Calculated properties

1. amorphous Ga-Zn oxide (Ga:Zn = 5:1), Ga atom (bonded to 4 O; 3.33 Å from the defect) at an O vacancy (charge +2; the missing O was bonded to 3 Ga; nearest metals Ga at 2.0 Å, Ga at 2.1 Å, Ga at 2.7 Å, Ga at 2.9 Å and Ga at 3.3 Å): r2SCAN (remark: such values missed their lab check; a learned potential made the glass; includes a lasting rearrangement of the glass) nuclear quadrupole coupling constant C_Q of ⁷¹Ga 16.8 MHz, η (EFG) 0.55
2. C-for-O substitution with extra F near the interface of a-SiO2 capping a-InGaZnO4 (model 2), at a depth of 3.7 Å in amorphous InGaZnO4 from interface 1: HSE06 (remark: one site in one model) M_tot (spin) for charge state +5 0.00 Bohr magnetons
3. diamond cubic elemental silicon, Se–S complex (Se_Si–S_Si), M_tot = 1 μ_B at q = +1, M_tot = 0 μ_B at q = 0: r2SCAN (remark: depends on the cell's size; such values missed their lab check) emission FWHM at 0 K for electron capture in charge state +1 0.04 eV, FWHM at 0 K of the luminescence from hole capture by a centre of charge 0 0.04 eV
4. a 3-atom Pt cluster on monolayer MoSe2, unreacted with the surface: rev-vdW-DF2 (remark: the same calculation in r2SCAN+rVV10 missed its lab check) heaped or upright form energy, taken relative to the flat-lying form -0.71 eV
5. SiH2Cl2 adsorbed on GaN(10-10), with one F on each top Ga and one H on each top N, coverage 1.01 per nm², reacted: split into SiH2FCl (with F from the surface, unbound) and Cl (on Ga), 1 Si-Cl bond opened: ωB97M-V//r²SCAN+rVV10 (remark: not checked against measurements; other products may be lower) reactive adsorption energy E_ads vs. gas-phase adsorbate (more negative = stronger binding) -1.43 eV
6. amorphous In-Ga-Zn-O (In:Ga:Zn = 1:2:1), Ga atom (bonded to 4 O; 3.82 Å from the defect) at interstitial H (charge -1; as a hydroxyl; nearest metals In at 2.7 Å, In at 2.9 Å, Ga at 3.1 Å, Ga at 3.2 Å and In at 3.2 Å): LAK on r²SCAN geometries (remark: such values missed their lab check; a learned potential made the glass; metals trap two of the electrons, and in HSE06 such forms are almost never as stable as charge +1; includes a lasting rearrangement of the glass) nuclear quadrupole coupling constant C_Q of ⁷¹Ga 18.2 MHz
7. monoclinic arsenic(III) selenide (P2_1/c), Cr dopant on an As site (Cr_As), at the 4e position coordinated by 3 Se atoms, mean bond length 2.42 Å, optimal growth conditions for incorporation, with Cr and As chemical potentials of -1.8 and 0 eV referenced to the pure elements: r²SCAN+rVV10 with HSE06 band edges (remark: the defect may not keep this charge in a larger cell; not checked against measurements) defect formation energy of the +2 charge state for EF at the valence band edge 1.68 eV
8. oxygen interstitial defect in a-In-Ga-O, In/Ga = 1/5, at a site where it relaxes in charge state 0 to a peroxide ion, with O–Ga bonds of 2.00 and 2.09 Å on one O and 1.87 and 1.99 Å on the other: HISS (remark: a learned potential made the glass; not checked against measurements, and a related check on crystals missed; a single hole may be bound too weakly; one site in one model; includes a lasting rearrangement of the glass) (0/-) acceptor level below the conduction band 1.08 eV, (0/-) acceptor level above the valence band 3.10 eV